Calculated properties

Calculations on Zr impurity at the bcc-Mo Σ19(116)[1-10] STGB (one segregated atom for every 0.61 nm² of boundary) with r²SCAN (remark: this method missed its lab check) yield a segregation energy from a substitutional site in bulk Mo (negative if bound) (most stable site) of -1.42 eV.